DFT results

PBEsol+DMFT predicts that a C_N center (next to 2 Fe) in Ca2FeN2 in C2/m (on 1 of 12 sublattice sites) (remark: not the ground state) has a largest screened d-shell local moment in the paramagnetic phase of 2.708 μ_B and a largest instantaneous d-electron local moment of 2.957 μ_B.

PBEsol+DMFT gives O substituting for N (site 1 of 2) in Mn2N in P-31m (1 in 9) a largest screened d-shell local moment in the paramagnetic phase of 3.502 μ_B and a largest instantaneous d-electron local moment of 3.738 μ_B.

PBEsol+DMFT predicts that TaMn2S6 in C2/m has a largest screened d-shell local moment in the paramagnetic phase of 2.753 μ_B and a largest instantaneous d-electron local moment of 3.066 μ_B.

PBEsol+DMFT predicts that a Pb_Hf center in HfNb3V2N6 in P3m1 (on 1 of 4 sublattice sites) has a largest screened d-shell local moment in the paramagnetic phase of 0.182 μ_B and a largest instantaneous d-electron local moment of 1.722 μ_B.

PBEsol+DMFT gives NiTi2O5 in Cmcm a largest screened d-shell local moment in the paramagnetic phase of 1.853 μ_B and a largest instantaneous d-electron local moment of 1.897 μ_B.

PBEsol+DMFT predicts that VCdI4 in C2/m has a largest screened d-shell local moment in the paramagnetic phase of 3.028 μ_B and a largest instantaneous d-electron local moment of 3.122 μ_B.

PBEsol+DMFT gives Pd substituting for Fe in bcc Fe in Im-3m (6.25% Pd) a largest screened d-shell local moment in the paramagnetic phase of 2.118 μ_B and a largest instantaneous d-electron local moment of 2.525 μ_B.

PBEsol+DMFT gives LaMnTiGe2 in I-4m2 a largest screened d-shell local moment in the paramagnetic phase of 2.250 μ_B and a largest instantaneous d-electron local moment of 2.860 μ_B.

PBEsol+DMFT predicts that the MnFe3Co (010) surface in Imm2 (7.0 Å thick) has a largest screened d-shell local moment in the paramagnetic phase of 3.227 μ_B and a largest instantaneous d-electron local moment of 3.464 μ_B.

PBEsol+DMFT gives Cs3MnCl5 in I4/mcm a largest screened d-shell local moment in the paramagnetic phase of 4.838 μ_B and a largest instantaneous d-electron local moment of 4.854 μ_B.

PBEsol+DMFT predicts that the (100) surface of TmCo2B2C in I4/mmm (6.9 Å film) has a largest screened d-shell local moment in the paramagnetic phase of 0.356 μ_B, a largest instantaneous d-electron local moment of 1.465 μ_B and a quasi-particle mass in units of the bare band mass of 1.496.

PBEsol+DMFT gives Cd substituting for Ca in Ca2MnPd3As4 in P-4m2 (1 in 8) a largest screened d-shell local moment in the paramagnetic phase of 3.685 μ_B and a largest instantaneous d-electron local moment of 3.814 μ_B.

PBEsol+DMFT gives Pd6CoAl2 in Fmmm a largest screened d-shell local moment in the paramagnetic phase of 1.889 μ_B and a largest instantaneous d-electron local moment of 1.981 μ_B.

PBEsol+DMFT gives a Te_As center in BaMn2PAs in I4mm (on 1 of 5 sublattice sites) a largest screened d-shell local moment in the paramagnetic phase of 3.757 μ_B and a largest instantaneous d-electron local moment of 3.877 μ_B.

PBEsol+DMFT gives omega-phase titanium a largest screened d-shell local moment in the paramagnetic phase of 0.127 μ_B, a largest instantaneous d-electron local moment of 1.694 μ_B and a quasi-particle mass in units of the bare band mass of 1.212.

PBEsol+DMFT gives Pt substituting for Pd (next to 4 Cr and 8 Pd) in CrPd6Ga in P4/mmm (1 in 24) a largest screened d-shell local moment in the paramagnetic phase of 3.950 μ_B and a largest instantaneous d-electron local moment of 4.107 μ_B.

PBEsol+DMFT gives In substituting for Zn in Cs2MnZnF6 in Fm-3m (1 in 4) a largest screened d-shell local moment in the paramagnetic phase of 4.925 μ_B and a largest instantaneous d-electron local moment of 4.932 μ_B.

PBEsol+DMFT predicts that a F_i⁰ center in manganese(IV) oxide in Pnnm (simulation box of 24 atoms) has a largest screened d-shell local moment in the paramagnetic phase of 2.892 μ_B and a largest instantaneous d-electron local moment of 3.105 μ_B.

PBEsol+DMFT gives VFe2Pt2 in C2/m a largest screened d-shell local moment in the paramagnetic phase of 1.699 μ_B, a largest instantaneous d-electron local moment of 2.356 μ_B and a quasi-particle mass in units of the bare band mass of 2.906.

PBEsol+DMFT gives a Co_Ni center (site 3 of 5) in FePtNi5 in R3m (20% Co-doped) a largest screened d-shell local moment in the paramagnetic phase of 2.136 μ_B and a largest instantaneous d-electron local moment of 2.540 μ_B.

PBEsol+DMFT predicts that the (110) surface of Ta5WRu4 in P4/mmm (6.8 Å film) has a largest screened d-shell local moment in the paramagnetic phase of 0.074 μ_B, a largest instantaneous d-electron local moment of 1.512 μ_B and a quasi-particle mass in units of the bare band mass of 1.048.

PBEsol+DMFT gives MnHgC4N4Se4 in I-4 a largest screened d-shell local moment in the paramagnetic phase of 4.646 μ_B and a largest instantaneous d-electron local moment of 4.686 μ_B.

PBEsol+DMFT predicts that a P_Ni⁰ center in HfNi4P2 in P4_2/mnm (simulation box of 28 atoms) has a largest screened d-shell local moment in the paramagnetic phase of 0.063 μ_B and a largest instantaneous d-electron local moment of 0.998 μ_B.

PBEsol+DMFT predicts that Ti3GaO in Cmcm has a largest screened d-shell local moment in the paramagnetic phase of 0.183 μ_B and a largest instantaneous d-electron local moment of 1.613 μ_B.